C5N4 (space group R3c) (at 2 GPa) was studied in r2SCAN+D3(BJ) (remark: doubtful), where its harmonic mean of the directional hole effective masses equals 2.457 m_e.

MgGaInSe2STe (space group P1) was studied in r2SCAN (remark: doubtful), where its harmonic mean of the directional hole effective masses equals 0.378 m_e.

C6H4BClF3AsO2 (space group C2/c) was studied in r2SCAN+D3(BJ) (remark: doubtful), where its harmonic mean of the directional hole effective masses equals 9.261 m_e.

Within optB88-vdW, the tantalum niobium oxide Ta3NbO10 (space group Cm) (remark: doubtful) is found to have a harmonic mean of the directional hole effective masses of 2.178 m_e.

InS (space group Pnnm) (+1% uniaxial strain along [001]) was studied in TASK, where its harmonic mean of the directional hole effective masses equals 0.799 m_e.

Within TASK, Cu2TeI6 (space group R-3) (remark: doubtful) is found to have a harmonic mean of the directional hole effective masses of 0.959 m_e.

the barium chromium oxide BaCrO4 (space group I41/a) (uniaxial [100] strain of -1.5%, laterally clamped) was studied in TM (remark: doubtful), where its harmonic mean of the directional hole effective masses equals 2.331 m_e.

SnC (space group P63mc) (+1.6% uniaxial strain along [11-20]) was studied in TPSS, where its harmonic mean of the directional hole effective masses equals 0.169 m_e.

the strontium tin oxide SrSnO3 (space group Imma) was studied in PBEsol+D3(BJ) (remark: doubtful), where its harmonic mean of the directional hole effective masses equals 1.843 m_e.

Within PBEsol, Li2SnGeTe4 (space group Cm) is found to have a harmonic mean of the directional hole effective masses of 0.409 m_e.

SiSn (space group I-4) (+1.6% (001) biaxial strain) was studied in GLLB-SC, where its harmonic mean of the directional hole effective masses equals 0.129 m_e.

Within HLE16, Rb2K2Zn2SiGe (space group Cm) (Cm configuration, 67% heteroatomic pairs) is found to have a harmonic mean of the directional hole effective masses of 1.665 m_e.